Simulation summary

Within PBEsol on rescaled r2SCAN geometries, O at a vacancy trap on the Nb sublattice of N₃Nb₄ (space group I4/mmm, #139) (the lowest of the inequivalent Nb sites, O next to 5 Nb, host N displaced off the lattice sites) (remark: not checked against measurements; the lowest interstitial has a host atom off its site, which may take a high barrier to reach; in the undisturbed crystal it would dissolve less, bind to vacancies more strongly and perhaps move faster) is found to have an interstitial O–vacancy binding energy without zero-point correction (positive = attractive) of 1.38 eV and a vacancy trap binding energy for the oxygen interstitial (attraction positive, r2SCAN ZPVE included) of 1.38 eV.
Within RPBE on rescaled r2SCAN geometries, O trapped at a vacancy of C in ZrC (space group Fm-3m) (O next to 6 Zr) (remark: not checked against measurements) is found to have an interstitial O–vacancy binding energy without zero-point correction (positive = attractive) of 4.12 eV and a vacancy trap binding energy for the oxygen interstitial (attraction positive, r2SCAN ZPVE included) of 4.12 eV.
O trapped at a vacancy of Ti in TiC (space group Fm-3m) (O next to 5 Ti and 2 C, host C displaced off the lattice sites) was studied in r²SCAN (remark: not checked against measurements; the lone vacancy reconstructs, with host C displaced off the lattice sites), where its interstitial O–vacancy binding energy without zero-point correction (positive = attractive) equals 3.98 eV and its ZPE-corrected binding energy of interstitial oxygen to the vacancy (positive for attraction) equals 3.97 eV.
O trapped at a vacancy of B in TaB2 (space group P6/mmm) (O next to 1 B) was studied in r²SCAN (remark: not checked against measurements; the real crystal is probably full of vacancies, unlike this ideal one), where its interstitial O–vacancy binding energy without zero-point correction (positive = attractive) equals 0.54 eV and its ZPE-corrected binding energy of interstitial oxygen to the vacancy (positive for attraction) equals 0.57 eV.